Calculated properties

Formula  System  Functional  Remark  Result
HfF₄(-111) slab  reaction Hf* + F* + H2(g) → HfH* + HF(g) at a top Hf atom (originally bonded to 6 F), A = 1.78 nm² per surface cell  HSE06-D3(BJ)//r2SCAN+rVV10  not checked against measurements  reaction energy of the ligand's uptake 1.84 eV
reactant complex of the gas-phase protolysis Pt(MeCp)(CH3)Cl2 + HCl → Pt(MeCp)Cl3 + CH4  calculated as a singlet  r2SCAN-D4//ωB97X-D3(BJ)  not checked against measurements  enthalpy at 298 K relative to the separated reactants -36.4 kJ/mol
gaseous AsI  name: arsenic monoiodide  G0W0@ωB97X-D3(BJ)//ωB97X-D3(BJ)  not checked against measurements  binding energy of occupied level 7 (counted from the highest, with levels of like energy grouped) 18.7 eV; binding energy of occupied level 8 (counted from the highest, with levels of like energy grouped) 22.1 eV
rutile TiO₂  substitutional nickel on the titanium site, charge +2, spin 1, about Cs symmetry, nucleus: O with 3 Ti at 1.88 to 2.13 Å, 2.74 Å from the atom with the most spin  r2SCAN on HSE06 geometries  a lower, rearranged state exists; the ground state is unsure; in a test radical the isotropic part was over 25% off the all-electron value  isotropic ¹⁷O hyperfine coupling a -6.60 MHz; axial ¹⁷O hyperfine coupling b (A∥ = a + 2b) 2.95 MHz
baddeleyite (ZrO₂)  nitrogen interstitial defect, spin state with total moment 1 μB for defect charge +2 and 0 μB for defect charge +1  HSE06  such energies were too low in their lab check  vertical emission energy if radiative (electron capture at charge +2) 1.11 eV; vertical photoionization energy (electron release from charge +1) 4.92 eV
amorphous InZnO_x (In/Zn = 5/1)  In atom (bonded to 6 O at 2.14 to 2.26 Å), defect-free, melt-quenched sample 7  LAK on r2SCAN geometries  such values missed their lab check, which had only other elements; a learned potential made the glass  quadrupole coupling C_Q of ¹¹⁵In 98 MHz
fluorinated m-ZrO₂(-111) with 18.0 F/nm²  reaction Zr(acnac)2* + F* + Hacnac(g) → Zr(acnac)3* + HF(g) (acnac = 4-iminopent-2-en-2-olate) at a top Zr atom (originally bonded to 6 F; already out on the surface, 6.4 Å from its lattice site), restructured surface, 1.33 nm² supercell  r2SCAN+rVV10  not checked against measurements; crowded by its periodic images; includes a rearrangement of the surface; the last uptake includes an O atom's return to its site; the surface has many rebuilt forms, and lower ones may exist; the surface is metastable, as it has a lower form  reaction energy of the ligand's uptake 0.63 eV
perovskite CaTiO₃ with 1 In and 1 Nb both substituting for Ti per 8 formula units  most stable of the configurations tested, unstressed, P1 space group  r2SCAN+rVV10  not checked against measurements  mean bond length of Ca 2.451 Å; shortest bond of Ca 2.246 Å; effective coordination number of Ca 7.2; largest displacement of Ca from its ideal site 0.34 Å; mean bond length of Ti 1.954 Å; shortest bond of Ti 1.862 Å
gas-phase TS for protolytic formation of Hf(OH)₂I₂ from Hf(OH)I₃ and H₂O with release of HI  on the singlet surface  ωB97X-D3(BJ)  -  magnitude of the imaginary frequency 533 cm-1; total Hirshfeld charge on the first reactant's atoms 0.04 e
gas-phase TS for protolytic formation of WBrCl₅ from WCl₆ and HBr with release of HCl  on the singlet surface  ωB97X-D3(BJ)  -  W-Cl distance (breaking bond) 2.56 Å; W-Cl Mayer bond order (breaking bond) 0.70; H-Br distance (breaking bond) 1.55 Å; H-Br Mayer bond order (breaking bond) 0.65; W-Br distance (forming bond) 2.80 Å; W-Br Mayer bond order (forming bond) 0.56
glassy In₂O₃  reaction In-O + H2S → In-SH + H-O of one molecule with one In-O bond, typical-bond average, N = 3  r2SCAN+rVV10  this method missed its lab check on reaction energies; a learned potential made the glass; the search is unsure in glasses with a metal; many such bonds gave no path; at some sites the attacked bond doesn't fully break; at some sites it includes a lasting rearrangement of the glass  reaction energy (from the free gas and the empty glass, negative if favourable) 2.24 eV
amorphous 2:1:1 indium-gallium-zinc oxide  16 O atoms (those within 4 Å of the defect) at an O vacancy with one H 2.1 Å away (charge -1; as H on metal; the missing O was bonded to 2 Ga and 1 Zn; the metals nearest to the vacant site are Ga at 1.6 Å, Zn at 1.9 Å, Ga at 1.9 Å, Ga at 2.7 Å and Zn at 3.4 Å)  r2SCAN  not checked against measurements; a learned potential made the glass; it may ionize in a larger cell; metals trap two of the electrons, and in HSE06 such forms are almost never as stable as charge +1; without the cell's charged background, about 0.2 eV higher per unit of positive charge  mean initial-state O 1s binding-energy shift (relative to the same atoms without the defect) 0.05 eV